compound; space group; system; functional; remark; result
NiAl; Pm-3m, No. 221; I at an interstitial site, I at its most stable position, relative to I2 gas; PBEsol on rescaled r²SCAN geometries; "not checked against measurements; the lowest interstitial has a host atom off its site, which may take a high barrier to reach; the small cell strains the interstitial, raising its energy"; "solution energy (without zero-point energy) 8.84 eV; solution energy (with zero-point energy from r2SCAN) 8.86 eV"
MoP; P-6m2, No. 187; Cl at a vacancy trap on the Mo sublattice, relative to the vacancy-free host, Cl adjacent to 2 Mo and 6 P, HCl as Cl source and H2 as by-product, pure Mo as reservoir for the removed Mo; r²SCAN+rVV10 on rescaled r²SCAN geometries; not checked against measurements; "solution energy (without zero-point energy) 5.98 eV; solution energy (with zero-point energy from r2SCAN) 5.99 eV"
TiSi2; Cmcm, No. 63; Y atom occupying a Si lattice site, lowest-energy inequivalent site, rich limits bounded by the elemental phases or spontaneous vacancy formation, competing compounds not considered; PBEsol on r²SCAN geometries; not checked against measurements; "solution energy (Ti-rich, Y from bulk Y) 1.25 eV; solution energy (Si-rich, Y from bulk Y) 2.25 eV"
amorphous As2Se3; -; one He atom, at one cell's lowest site, centred 2.98 Å from the nearest atom of the undisturbed glass, closest contact He to Se 3.08 Å; PBE0-D3(BJ) on r²SCAN+rVV10 geometries; "not checked against measurements; a learned potential made the glass"; solution energy (from the free gas, negative if bound) 0.00 eV